Calculated properties

[r²SCAN+rVV10] clean (-111) face of HfO2 in the monoclinic phase, Cl atom (bonded to Al) of intact adsorbed AlCl3, θ = 0.76 nm⁻²: length of the Cl–Al bond = 2.09 Å, height along the surface normal, measured from the adsorbate-free slab's topmost heavy atom = 3.1 Å